Calculated properties

Compound, Symmetry, System, Theory, Maximum PM-phase persistent d-shell moment [μB], Largest unscreened (instantaneous) d-shell local moment [μB], Ratio of the quasiparticle effective mass to the band mass
tetragonal Co3Si, I4/mcm, "(101) slab, t_film = 8.0 Å", PBEsol+DMFT, 1.207, 1.710, 2.290